half-Heusler SnPtZr by r2SCAN+rVV10 => theoretical density 10.45 g/cm^3, cohesive energy of the solid 6.30 eV per atom
Sr2AsF in P3m1, trigonal by r2SCAN => theoretical density 3.75 g/cm^3, cohesive energy of the solid 4.09 eV per atom
WMo2B2 in Cmmm by r2SCAN => theoretical density 11.55 g/cm^3, energy relative to competing phases 52 meV/atom, cohesive energy of the solid 6.69 eV per atom, electronic density of states at the Fermi level N(EF) 0.45 per eV per atom
ferroelectric α-K2ZnBr4 in P21 by PBE => theoretical density 3.05 g/cm^3, energy relative to competing phases -26 meV/atom, cohesive energy of the solid 2.62 eV per atom